Simulation summary

Q: What does DFT-r2SCAN give for Fe2GaV [Fm-3m, cubic] (under biaxial strain of -1.5% in the (001) plane)?
A: The direction-averaged in-plane stress σip (positive for tension) is -7.226 GPa.

Q: What does DFT-PBEsol give for V2MoO8 [Cmm2] (-2% biaxial strain in the (001) plane) (remark: doubtful: two programs disagree under PBEsol)?
A: The direction-averaged in-plane stress σip (positive for tension) is -5.384 GPa.

Task: estimate the DFT-PBEsol result for Sr2AlO3H [I4mm, tetragonal] (+3% equibiaxial strain in (110), other strain components zero).
Answer: direction-averaged in-plane stress σip (positive for tension) 6.460 GPa

Q: What does DFT-PBEsol give for CdHgSTe [R3m, rhombohedral] (-3.6% equibiaxial strain in (10-10), other strain components zero)?
A: The direction-averaged in-plane stress σip (positive for tension) is -4.474 GPa.

Q: What does r2SCAN-L give for NaAlSe2 [C2/c, monoclinic] (under biaxial strain of -0.8% in the (001) plane)?
A: The direction-averaged in-plane stress σip (positive for tension) is -0.302 GPa.